DFT results

Task: estimate the r2SCAN+rVV10 result for Cd2SeS (space group P3m1).
Answer: mean Bader charge (Cd) 0.88 e, mean Bader charge (Se) -0.82 e and mean Bader charge (S) -0.94 e

Task: estimate the r2SCAN+rVV10 result for orthorhombic SrBi2Se4 (space group Cmcm).
Answer: mean Bader charge (Sr) 1.53 e, mean Bader charge (Bi) 1.20 e and mean Bader charge (Se) -0.98 e

Q: What does r2SCAN+rVV10 give for triclinic C12H13NO6 (space group P-1)?
A: The mean Bader charge (C) is 0.47 e, the mean Bader charge (H) is 0.24 e, the mean Bader charge (O) is -1.23 e and the mean Bader charge (N) is -1.36 e.

Task: estimate the r2SCAN+U result for monoclinic CuNiV4O12 (space group C2).
Answer: mean Bader charge (Cu) 1.35 e, mean Bader charge (Ni) 1.45 e, mean Bader charge (V) 2.31 e and mean Bader charge (O) -1.00 e

Task: estimate the r2SCAN meta-GGA result for MgHfCo2 (space group P4/mmm).
Answer: mean Bader charge (Mg) 1.55 e, mean Bader charge (Hf) 1.31 e and mean Bader charge (Co) -1.43 e

Task: estimate the r2SCAN meta-GGA result for tetragonal MgRh2Ge2 (space group I4/mmm).
Answer: mean Bader charge (Mg) 1.64 e, mean Bader charge (Rh) -0.74 e and mean Bader charge (Ge) -0.08 e

Q: What does r2SCAN meta-GGA give for monoclinic Pt2AuZn6 (space group C2/m)?
A: The mean Bader charge (Pt) is -0.95 e, the mean Bader charge (Au) is -0.52 e and the mean Bader charge (Zn) is 0.40 e.

Task: estimate the r2SCAN meta-GGA result for TlBeF3 (space group Pnma).
Answer: mean Bader charge (Tl) 0.89 e, mean Bader charge (Be) 1.78 e and mean Bader charge (F) -0.89 e